Q: What does CCSD(T)//ωB97X-D3(BJ) give for the gas-phase dissociation SbCl2(NMe2) → SbCl2 + NMe2 (remark: not checked against measurements)?
A: The bond dissociation energy at 0 K is 2.48 eV.

Q: What does PBE0-D3(BJ)//ωB97X-D3(BJ) give for the gas-phase dissociation ZnMe(CH2SiMe3) → Zn(CH2SiMe3) + CH3 (remark: not checked against measurements)?
A: The bond dissociation energy at 0 K is 3.04 eV.

Task: estimate the B2GP-PLYP-D3(BJ)//ωB97X-D3(BJ) result for the gas-phase dissociation Ge(OH) → Ge + OH (remark: not checked against measurements; an atom's spin-orbit lowering may be too small).
Answer: bond dissociation energy at 0 K 4.23 eV

Task: estimate the r2SCAN-D4//ωB97X-D3(BJ) result for the gas-phase dissociation Ru(EtCp)Et → Ru(EtCp) + C2H5 (remark: not checked against measurements).
Answer: bond dissociation energy at 0 K 3.11 eV

Task: estimate the CCSD(T)//ωB97X-D3(BJ) result for the gas-phase dissociation AlMe3(OMe2) → AlMe3 + Me2O (remark: not checked against measurements).
Answer: bond dissociation energy at 0 K 0.88 eV

Task: estimate the B2GP-PLYP-D3(BJ)//ωB97X-D3(BJ) result for the gas-phase dissociation Zn(OH)(dmap) → Zn(OH) + dmap (dmap: 1-dimethylamino-2-propoxo) (remark: not checked against measurements).
Answer: bond dissociation energy at 0 K 4.39 eV

Q: What does r2SCAN-D4//ωB97X-D3(BJ) give for the gas-phase dissociation CoH(CO)2 → CoH(CO) + CO (remark: not checked against measurements)?
A: The bond dissociation energy at 0 K is 1.27 eV.

Task: estimate the r2SCAN-D4//ωB97X-D3(BJ) result for the gas-phase dissociation MgMe → Mg + CH3 (remark: not checked against measurements).
Answer: bond dissociation energy at 0 K 1.15 eV

Task: estimate the ωB97M-V//ωB97X-D3(BJ) result for the gas-phase dissociation Mo(O2CH)3 → Mo(O2CH)2 + O2CH (remark: not checked against measurements).
Answer: bond dissociation energy at 0 K 4.23 eV

Q: What does r2SCAN-D4//ωB97X-D3(BJ) give for the gas-phase dissociation c-C4HF7 → c-C4F7 + H (parent molecule: heptafluorocyclobutane) (remark: not checked against measurements)?
A: The bond dissociation energy at 0 K is 3.95 eV.

Q: What does PBE0-D3(BJ)//ωB97X-D3(BJ) give for the splitting of a free RuO2Br molecule into neutral RuOBr and O fragments (remark: not checked against measurements; a ground state's spin is unsure)?
A: The bond dissociation energy at 0 K is 4.73 eV.

Q: What does B2GP-PLYP-D3(BJ)//ωB97X-D3(BJ) give for the gas-phase dissociation SiMe2(SMe) → SiMe(SMe) + CH3 (remark: not checked against measurements)?
A: The bond dissociation energy at 0 K is 2.13 eV.

Task: estimate the ωB97M-V//ωB97X-D3(BJ) result for the ZnCl2 + AsH3 dissociation channel of the isolated ZnCl2(AsH3) molecule (remark: not checked against measurements).
Answer: bond dissociation energy at 0 K 0.28 eV

Task: estimate the B2GP-PLYP-D3(BJ)//ωB97X-D3(BJ) result for the gas-phase dissociation Si2H5Cl → Si2H5 + Cl (parent molecule: chlorodisilane) (remark: not checked against measurements).
Answer: bond dissociation energy at 0 K 4.46 eV

Q: What does r2SCAN-D4//ωB97X-D3(BJ) give for the gas-phase dissociation Te2 → Te + Te (parent molecule: ditellurium) (remark: not checked against measurements)?
A: The bond dissociation energy at 0 K is 2.61 eV.

Q: What does r2SCAN-D4//ωB97X-D3(BJ) give for the gas-phase dissociation AlCl2(OPh) → AlCl2 + OPh (remark: not checked against measurements)?
A: The bond dissociation energy at 0 K is 3.84 eV.